Simulation summary

r2SCAN predicts that NH4PdCl3 (P-4m2) has an EFG tensor eigenvalue Vzz for N of 0.053 ×10²¹ V/m², a nitrogen electric field gradient (EFG) asymmetry parameter of 0.00, a size of the N NMR quadrupolar coupling CQ of 0.026 MHz, a highest-frequency N NQR line of 0.020 MHz, an EFG tensor eigenvalue Vzz for H of 3.05 ×10²¹ V/m² and a hydrogen electric field gradient (EFG) asymmetry parameter of 0.00.